DFT results

PBE0 predicts that I substituting for Te in Mg3ZnTe4 (P-43m) (1 in 16) (remark: doubtful) has a net spin moment of the cell of 1 μB.